## Co2ZnGa4Ge (P42/m)
rev-vdW-DF2 results
V/N: 17.2 Å³/atom

## rhombohedral V$_3$Nb$_4$C$_6$ (No. 146)
r2SCAN meta-GGA results
compression modulus: 242 GPa

## monoclinic Mn$_2$Bi$_3$SbS$_8$ (No. 8)
r2SCAN+rVV10 results
G-modulus: 16 GPa
E-modulus: 42 GPa

## alpha-Sr$_3$P$_2$O$_8$ (No. 166)
the study of doping limits (r2SCAN, against HSE06's band edges) results
p-type doping limit relative to the valence band maximum: 1.01 eV
n-type Fermi-level pinning position below the conduction band edge: 2.21 eV

## BaSr2(O2)3 (C2/m)
HSE06 hybrid DFT results
theoretical smallest valence-to-conduction band separation at the same k-point: 4.17 eV
theoretical E$_g$ (with SOC): 4.16 eV

## rhombohedral B$_2$C$_3$N$_6$ (No. 167)
HSE06 hybrid DFT results
theoretical E$_g$: 3.61 eV

## LuAg4Sc3S8 (Pm), (100) surface
r2SCAN meta-GGA results
surface energy γ: 0.50 J m-2

## trigonal Ti$_4$K$_5$O$_6$F$_9$ (No. 164)
HSE06 hybrid DFT results
formation energy per atom: -3.18 eV per atom

## HgAsO3I (R-3)
r2SCAN+rVV10 results
V/N: 22.2 Å³/atom

## monoclinic PtCu$_6$O$_8$ (No. 12)
r2SCAN meta-GGA results
formation energy per atom: -0.69 eV per atom

## cubic Pa$_2$Pb$_2$O$_7$ (No. 227)
HSE06 hybrid DFT results
theoretical smallest valence-to-conduction band separation at the same k-point: 2.75 eV

## monoclinic Zn$_{23}$Pd$_3$ (No. 6)
r2SCAN meta-GGA results
formation energy per atom: -0.18 eV per atom